DFT results

- Ni5Cu3In4 (P3m1, no. 156), +1% uniaxial strain along [0001]: DFT-PBEsol DOS within ~0.4 eV of EF 0.548 states/eV per atom, strain energy Es 0.804 meV/atom, applied uniaxial stress (σ > 0 for tension) 1.884 GPa
- LiHgC12 (P6/mmm): DFT-r2SCAN (remark: doubtful: it relaxed to a cell whose proportions differ from the given one's by over 8%) DOS within ~0.4 eV of EF 0.126 states/eV per atom
- Ir2CoNi5Si8 (Pm, no. 6): optB88-vdW DOS within ~0.4 eV of EF 0.322 states/eV per atom
- TaNbS4 (P-3m1): DFT (LDA) DOS within ~0.4 eV of EF 0.474 states/eV per atom
- HfTi5Si6 (Pmmm), at 10 GPa: rSCAN DOS within ~0.4 eV of EF 0.498 states/eV per atom
- Ge (C2/m), at 1.5 GPa: DFT (LDA) DOS within ~0.4 eV of EF 0.412 states/eV per atom, relative enthalpy ΔH (vs. diamond structure) 250.1 meV/atom
- hexagonal Laves phase ScRu2, +0.75% biaxial strain in the (10-10) plane: DFT-r2SCAN DOS within ~0.4 eV of EF 0.957 states/eV per atom, strain energy Es 1.079 meV/atom, average in-plane stress (tensile positive) 1.674 GPa
- GeGa4Te7 (P-3m1, no. 164): PBE+D3(BJ) DOS within ~0.4 eV of EF 0.439 states/eV per atom
- CoCuZn4Hg4 (Cmm2, no. 35), -3.6% uniaxial strain along [100], other dimensions held: DFT-PBE DOS within ~0.4 eV of EF 0.292 states/eV per atom, strain energy Es 8.605 meV/atom, applied uniaxial stress (σ > 0 for tension) -3.959 GPa
- SbB2N3 (Cmcm), on the lattice of AlB2N3: TPSS DOS within ~0.4 eV of EF 0.153 states/eV per atom
- Li2Mn3GaO8 (R-3m, no. 166), at 4 GPa: DFT-PBEsol DOS within ~0.4 eV of EF 0.230 states/eV per atom, spin polarization P close to the Fermi level -97.70 %, maximum local spin moment 2.495 μ_B
- MgVPCl (P4/mmm, no. 123), -1.5% biaxial strain in the (001) plane: LDA (VWN) (remark: doubtful) DOS within ~0.4 eV of EF 0.722 states/eV per atom